Q: What does r2SCAN give for an In atom (bonded to 5 O; 2.70 Å from the defect) at interstitial H (charge -1; as H on metal; nearest metals Ga at 1.6 Å, Ga at 2.5 Å, In at 2.7 Å, Ga at 3.2 Å and Ga at 3.8 Å) in underdense amorphous InGaZnO₄ of density 5.24 g/cm³ (remark: such values missed their lab check, which had only other elements; a learned potential made the glass; usually not the lowest form at this charge)?
A: The quadrupole coupling C_Q of ¹¹⁵In is 137 MHz and the field-gradient asymmetry η is 0.34.

Q: What does r2SCAN give for an In atom (bonded to 6 O; to 5 O without the defect; 2.49 Å from the defect) at interstitial H (charge -1; as a hydroxyl; nearest metals In at 2.2 Å, In at 2.4 Å, In at 2.5 Å, In at 3.0 Å and In at 3.4 Å) in amorphous-phase In₂O₃ (remark: such values missed their lab check, which had only other elements; a learned potential made the glass; it may ionize in a larger cell; metals trap two of the electrons, and in HSE06 such forms are almost never as stable as charge +1)?
A: The quadrupole coupling C_Q of ¹¹⁵In is 250 MHz and the field-gradient asymmetry η is 0.18.